Th₂Au intermetallic (#140), (101) surface, top layer Th, then Au by r²SCAN => work function 3.20 eV
holmium ruthenium germanide (Ho₃Ru₂Ge₃) (#63), (001) surface, top layer HoGe, then Ho by r²SCAN => work function 3.42 eV
Bi2Te3-type In2Te3 (R-3m), (11-26) surface, ending in Te over In and Te by r2SCAN+rVV10 => work function 5.23 eV
Heusler MnPd₂Ge (100) surface, top layer MnGe, then 2 Pd by r²SCAN => work function 3.86 eV
Ag3FeF8 (P1), (110) surface, ending in Ag over F by r²SCAN => work function 6.92 eV
bilayer calcium ruthenate (100) surface (#13), top layer O, then Ca by r²SCAN => work function 2.49 eV
HfZrO (P21/c), (010) surface, ending in HfZr over HfZr by r²SCAN => work function 3.34 eV
Ti₂W₅ intermetallic (#166), (0001) surface, top layer W, then W and W by r²SCAN => work function 4.40 eV
hafnium zirconium oxide (HfZr₃O) (#221), (111) surface, top layer HfZr₃, then O by r²SCAN => work function 4.46 eV
titanium vanadium nitride (TiVN₂) (#123), (110) surface, top layer TiVN₂, then TiVN₂ by r²SCAN => work function 3.00 eV
La₂RhCuZn₄ intermetallic (#38), (100) surface, top layer half a plane of Zn, then LaCu by r²SCAN => work function 3.47 eV
Ti4Ir2O (Fd-3m), (100) surface, ending in Ti over 2 Ir by r²SCAN => work function 4.01 eV
FeGa₄Al intermetallic (#140), (110) surface, top layer Ga, then FeAl by r²SCAN => work function 4.22 eV
MgAg₃Zn₄ intermetallic (#71), (001) surface, top layer MgAg, then AgZn by r²SCAN => work function 3.91 eV
VAg₂BaSe₃S (011̄) surface (#1), top layer Ba, then Se by r2SCAN+rVV10 => work function 2.27 eV
palladium aluminum silicide (Pd₅AlSi) (#123), (100) surface, top layer Pd₂Al, then Pd₃Si by r²SCAN => work function 4.42 eV